- MoO6Sr2Ti (space group P4/mmm): DFT-LDA V/N 11.8 A^3/atom
- HgPb6Se8Zn (space group P2/m), +2.4% biaxial strain in the (001) plane, other dimensions held: DFT (PBE) nearest-neighbor distance averaged over all atoms 2.786 Å, shortest Hg–neighbor distance in the first coordination shell 2.531 Å, distance from Hg to its farthest first-shell neighbor 2.531 Å
- zinc-blende indium monoantimonide (space group F-43m): DFT (PBE) empirical Vickers hardness estimate 2.879 GPa, longitudinal acoustic velocity (polycrystalline average) 3.399 km/s, transverse acoustic velocity v_T in polycrystalline form 1.883 km/s, θ_D from elastic constants 188.2 K [experimental value: microindentation hardness = 217 kgf/mm² (zincblende, polycrystal), longitudinal speed of sound = 3.66 km/s (298 K), transverse speed of sound = 1.91 km/s (293 K), Debye temperature = 203 K (referred to 0 K)]
- wurtzite magnesium monoxide, +1.5% biaxial strain in the (0001) plane: DFT (PBE) lattice parameter a 3.361 Å, lattice parameter c 4.982 Å, ρ_calc 2.746 g/cm^3, nearest-neighbor distance averaged over all atoms 1.999 Å, shortest O–neighbor distance in the first coordination shell 1.999 Å, distance from O to its farthest first-shell neighbor 2.013 Å [experimental value: unstrained MgO (Fm-3m): density = 3.58 g/cm³ (Irtran 5)]